DFT results

- trisilylamine adsorbed on hydroxylated monoclinic HfO2(-111), with 2.3 terminal OH, 2.3 bridging OH and 2.3 H2O per nm², non-dissociative adsorption, θ = 0.76 nm⁻²: r²SCAN+rVV10 length of the shortest adsorbate-to-surface N-Hf bond 2.36 Å, length of the shortest adsorbate-to-surface H-Hf bond 2.01 Å, length of the shortest adsorbate-to-surface Si-O bond 1.81 Å, largest Si-H bond length change upon adsorption 0.201 Å, largest Si-N bond length change upon adsorption 0.156 Å